Formula & System & Theory & Remark & Quadrupole coupling C_Q of ¹⁷O [MHz] \\
\hline
low-density amorphous InGaZnO$_4$ (4.75 g/cm³) & O atom (bonded to 3 Ga at 1.84 to 1.92 Å), undefected host, quenched structure no. 7 & LAK on r2SCAN geometries & such values missed their lab check; a learned potential made the glass & 5.22 \\